Simulation summary

| formula | space group | system | theory | remark | result |
|---|---|---|---|---|---|
| Mg6Si2SO | C2/m | - | revTPSS | doubtful: it includes the strain energy of another functional's geometry | ΔH_f -0.74 eV/atom |
| LaCu4P3 | P4/mmm | O substituting for P (4-fold site), 1 in 12 | r2SCAN+D4 | - | substitution energy E_sub -0.56 eV |
| Y₄S₃O₄ | Amm2, #38 | arsenic at the oxygen position (site 2 of 3), substitution level 1/12 | r2SCAN | - | net μ_spin per cell 1 Bohr magnetons; maximum site-projected spin moment 0.460 Bohr magnetons |
| MoSi₂O₆ | C2/c, #15 | (001) surface, 4.9 Å thick film | HSE06 | - | computed E_g^dir 1.608 eV |